Simulation summary

* K<sub>2</sub>Mg<sub>3</sub>Ga<sub>3</sub> (R3m), shear strain of +3.38% between the [11-20] and [1-100] directions: DFT-PBEsol average nearest-neighbor distance 3.031 angstrom, min. Mg–1NN distance 3.027 angstrom, longest center-to-vertex distance in the Mg coordination polyhedron 3.680 angstrom